| Compound | Space group | Theory | Remark | Formation enthalpy [eV atom⁻¹] |
|---|---|---|---|---|
| Li₂BeSiSe₄ | I4̄ | r2SCAN+D3(BJ) | doubtful: it includes the strain energy of another functional's geometry | -1.00 |
| Ba₄Sn₃O₁₀ | I4/mmm | GGA-PBEsol | - | -2.37 |